[DFT-r2SCAN] Ba-Sr-Mg compound Ba₂Sr₃Mg₄ in P3̄m1: local magnetic moment on Ba = 0.04 μ_B
[DFT-r2SCAN] Nb-Pd-Zn compound NbPd₉Zn₂ in P4/mmm: reflectance at a wavelength of 450 nm = 59 %, reflectance at a wavelength of 550 nm = 68 %, reflectance at a wavelength of 633 nm = 66 %, reflectance at a wavelength of 650 nm = 66 %
[DFT-r2SCAN] Y-Sc-Au compound YSc₂Au in Cmcm: magnetization = 0.18 T, spin polarisation at the Fermi level = 30 %
[DFT-r2SCAN] TmWO4Cl in P-1: stiffness coefficient c24 = -3.7 GPa, stiffness coefficient c25 = 3.9 GPa, stiffness coefficient c26 = -15.7 GPa, stiffness coefficient c34 = -3.8 GPa, stiffness coefficient c35 = 5.8 GPa, stiffness coefficient c36 = 14.5 GPa